Simulation summary

With PBEsol, we obtain for CaAl2P2 in R-3m a mean atomic volume of 21 A^3/atom.
Calculations on BeZn3S4 in I-42m with r2SCAN yield a mean atomic volume of 18 A^3/atom.